Simulation summary

According to r2SCAN meta-GGA, orthorhombic La2NiPdMn2Ge4 (C222) has an E_mix (ref. LaPdMnGe2 and LaNiMnGe2, both I-4m2) of -2.212 meV atom⁻¹, a VRH Poisson's ratio of 0.275, a longitudinal sound speed in the polycrystalline material of 4.801 km s⁻¹, a shear sound speed (polycrystalline) of 2.673 km s⁻¹ and a Debye temperature from elastic wave velocities of 332.3 K.